First-principles data

Within DFT-HSE06, Sb on Si's site next to interstitial C in diamond cubic Si (Fd-3m) (net spin 0 μB at charge +1 and 1 μB at charge 0) (remark: such values missed their lab check) is found to have a free-to-bound emission linewidth at 0 K (electron capture in charge state +1) of 0.05 eV and a luminescence band width at 0 K for capture of a hole by the defect with charge 0 of 0.14 eV.
Within HISS, a S–C defect pair (S_C–C_i) in 4H-carborundum (hexagonal C site, spin moment 0 μB in charge state +2 and 1 μB in charge state +1) (remark: it has rearranged away from the named sites; the pair isn't bound at some charges; such values missed their lab check) is found to have a luminescence band width at 0 K for capture of a hole by the defect with charge +1 of 0.36 eV.
Within DD-r2SCAN, interstitial W (W_i) in monoclinic hafnium(IV) oxide (P2_1/c) (spin-polarized, total moment 1 μB at charge state +5 and 0 μB at charge state +4) (remark: the spin is unsure; an unsure charge correction; the host also self-traps holes; such values missed their lab check) is found to have a luminescence band width at 0 K for capture of a hole by the defect with charge +4 of 0.49 eV.
Ca on Ga's site next to Mn on Ga's site in wurtzite GaN (P63mc) (net spin 4 μB at charge -1 and 5 μB at charge -2) was studied in DD-r2SCAN (remark: the pair isn't bound at some charges; such values missed their lab check), where its luminescence band width at 0 K for capture of a hole by the defect with charge -2 equals 0.44 eV.
Within DD-r2SCAN, a substitutional Ge impurity at the Hf site (Ge_Hf) in ordered Hf0.5Zr0.5O2 (Pc) (spin-polarized, total moment 1 μB at charge state -1 and 0 μB at charge state -2) (remark: one charge is never the lowest (negative U); such values missed their lab check) is found to have a free-to-bound emission linewidth at 0 K (electron capture in charge state -1) of 0.58 eV.
Within DD-r2SCAN, Ir on Al's site in wurtzite AlN (P63mc) (net spin 2 μB at charge 0 and 3 μB at charge -1) (remark: such values missed their lab check) is found to have a free-to-bound emission linewidth at 0 K (electron capture in charge state 0) of 0.47 eV and a luminescence band width at 0 K for capture of a hole by the defect with charge -1 of 0.44 eV.